Crystal, Case, Method, Remark, ¹⁷O QCC (C_Q) [MHz], η_Q
amorphous InGaZnO4 of low density (5.53 g/cm³), "O atom (neighbours Ga at 1.82 Å (which has 4 O), Zn at 1.86 Å (4 O), Zn at 1.99 Å (3 O); 2.78 Å from the defect) at interstitial H (charge -1; as H on metal; nearest metals Zn at 1.7 Å, Zn at 1.7 Å, Ga at 3.3 Å, Zn at 3.5 Å and In at 3.7 Å)", HSE06 on r2SCAN geometries, such values missed their lab check; a learned potential made the glass; usually not the lowest form at this charge, 4.66, 0.03